DFT results

Crystal	System	Method	Ga–C bond distance prior to dissociation [Å]
otherwise bare GaSb(110)	reaction Ga(CH3)2* → GaCH3* + CH3(g) (desorption of a radical) at a surface Sb atom, 1.58 nm² simulation cell	r2SCAN+rVV10	1.96